Simulation summary

compound & symmetry & method & remark & net magnetic moment [μB per atom] \\
\hline
CdGe$_{15}$Si$_{16}$S$_{48}$ & No. 1 & r2SCAN+D4 & - & 0.00 \\
ordered HgTe$_{0.8}$S$_{0.2}$ & No. 156 & r2SCAN+rVV10 & - & 0.00 \\
LuWO$_4$ & No. 13 & r2SCAN+U & - & 0.00 \\
Mn$_2$NbS$_6$ & No. 12 & r2SCAN+U+rVV10 & the magnetic order is undecided & 0.77 \\
GdPb$_3$ & No. 221 & r²SCAN & - & 0.00 \\
K$_2$MnP$_2$ & No. 72 & r²SCAN & the magnetic order is undecided & 0.60 \\
ScMo$_7$(P$_2$O$_7$)$_8$ & No. 2 & r2SCAN+U & the magnetic order is undecided & 0.16 \\
Ti$_3$RuO$_8$ & No. 71 & r²SCAN & - & 0.00 \\
RbNa$_8$Hg$_4$ & No. 139 & r2SCAN+rVV10 & - & 0.00 \\
Ga$_4$GeAs$_2$Te & No. 121 & r2SCAN+rVV10 & - & 0.00 \\
NiAuIn$_2$ & No. 164 & r2SCAN+rVV10 & - & 0.00 \\
Ca$_3$La$_2$Ag$_3$TiF$_{18}$ & No. 1 & r²SCAN & the magnetic order is undecided & 0.04 \\
K$_2$Zn$_2$O$_3$ & No. 14 & HSE & - & 0.00 \\
β-AgGaO$_2$ & - & r²SCAN & - & 0.00 \\
trigonal Ge$_2$Sb$_2$Te$_5$ & - & HSE06+D3 & - & 0.00 \\
zircon-type HfSiO$_4$ & - & SCAN & - & 0.00 \\
AlTi7N8 & Fm-3m & r²SCAN & - & 0.00 \\
La$_3$Ni$_4$Ga$_4$ & No. 217 & r²SCAN & - & 0.11 \\
post-perovskite CaPtO$_3$ & - & r2SCAN+rVV10 & - & 0.00 \\
KZn4Sb3O12 & R3, no. 146 & r²SCAN & - & 0.00 \\
Ni$_3$B & No. 62 & r²SCAN & - & 0.00 \\
La$_2$Pd$_5$Au$_{12}$ & No. 166 & r²SCAN & - & 0.00 \\
SrB4O7 & Pmn21 & HSE & - & 0.00 \\
Ca$_{24}$BiCo$_5$O$_{36}$ & No. 147 & r2SCAN+U & the magnetic order is undecided & 0.00 \\